{"formula": "solid Hf(C6H6NO)2(OiPr)2 (C6H6NO has SMILES Cc1cccc([O-])n1)", "case": "molecular crystal, P21/c symmetry, primitive-cell Z = 8, hypothetical structure with the Ti analogue as template", "xc": "rev-vdW-DF2", "mean Hf-O bond length [Å]": 2.025, "mean Hf-N bond length [Å]": 2.333, "shortest intermolecular O-H contact [Å]": 2.18, "shortest intermolecular C-C contact [Å]": 3.26, "shortest intermolecular C-H contact [Å]": 2.70, "shortest intermolecular Hf-C contact [Å]": 4.18}